DFT results

hexagonal CoPt2RuGe2 (#187) | GGA-PBEsol | energy of formation -0.2 eV/atom
Hf3TiBi2As2 (P-3m1), P-3m1 order with 50% unlike pairs | GGA-PBEsol | energy of formation -0.7 eV/atom
rhombohedral HfY4Ge3O14 (#166) | LAK (remark: doubtful: it includes the strain energy of another functional's geometry) | energy of formation -3.2 eV/atom
tetragonal HgSr2Ge (#123), P4/mmm chemical order, 67% hetero-pairs | PET-OMAD-S (machine-learned potential) | energy of formation -0.5 eV/atom
tetragonal NiFeNd2O6 (#123) | GGA-PBEsol | energy of formation -2.3 eV/atom
tetragonal NiCo3Hf2Si4 (#115) | r²SCAN (remark: doubtful) | energy of formation -0.7 eV/atom
monoclinic SnSi3O8 (#5) | MACE-MPA-0 (machine-learned potential) | energy of formation -2.6 eV/atom
rhombohedral ZnHg4Se2Te3 (#160) | r²SCAN | energy of formation -0.3 eV/atom
orthorhombic ZnAu2GeSe4 (#31) | GGA-PBEsol | energy of formation -0.2 eV/atom
orthorhombic Si2Te (#63) | rVV10 | energy of formation 0.0 eV/atom
hexagonal PtCo6Ir (#187) | RPA@PBEsol (remark: doubtful: it includes the strain energy of another functional's geometry) | energy of formation -0.1 eV/atom
orthorhombic SnGaTi6 (#25) | PET-OMAD-S (machine-learned potential) | energy of formation -0.3 eV/atom